Simulation summary

Calculations on Ag$_{4}$TeSe$_{2}$ (space group P1, no. 1) with r2SCAN+rVV10 yield a cell volume per atom of 22.4 Å³ per atom.